{"formula": "substrate-free Hf₀.₅Zr₀.₅O₂ film with a thickness of 8 cation layers, cut parallel to the (110) plane of the polar Pca21 crystal", "case": "P_s along c, interleaved Hf and Zr atomic layers, double-sided HCl adsorption, 1 per side per 37 Å² cell", "xc": "r²SCAN+rVV10", "remark": "not checked against measurements", "effective coordination number in cation layer 1 from the surface, averaged over both faces": 5.9, "effective coordination number in cation layer 2 from the surface, averaged over both faces": 6.6, "effective coordination number in cation layer 3 from the surface, averaged over both faces": 6.8, "effective coordination number in cation layer 4 from the surface, averaged over both faces": 6.8}
{"formula": "M-phase (P21/c) HfO₂ (101) film with 8 layers of metal ions and vacuum on both sides", "case": "2 H₂O(ads) per side per cell, cell area 41 Å²", "xc": "r²SCAN+rVV10", "remark": "not checked against measurements", "effective coordination number in cation layer 1 from the surface, averaged over both faces": 5.8, "effective coordination number in cation layer 2 from the surface, averaged over both faces": 6.7, "effective coordination number in cation layer 3 from the surface, averaged over both faces": 6.65, "effective coordination number in cation layer 4 from the surface, averaged over both faces": 6.7}
{"formula": "substrate-free ZrO₂ film with a thickness of 6 cation layers, cut parallel to the (010) plane of the polar Pca21 crystal", "case": "polarization along c, fluorine substituted for oxygen 2:1 on both surfaces, 2 O replaced per surface per 27 Å² cell", "xc": "r²SCAN+rVV10", "remark": "not checked against measurements; it may have no barrier to the lower form; only metastable", "effective coordination number (ECoN) of cation layer 1 from the higher-vacuum-level surface": 6.3, "effective coordination number (ECoN) of cation layer 2 from the higher-vacuum-level surface": 6.8, "effective coordination number (ECoN) of cation layer 3 from the higher-vacuum-level surface": 6.7, "effective coordination number (ECoN) of cation layer 4 from the higher-vacuum-level surface": 6.7, "effective coordination number (ECoN) of cation layer 5 from the higher-vacuum-level surface": 6.4, "effective coordination number (ECoN) of cation layer 6 from the higher-vacuum-level surface": 6.6}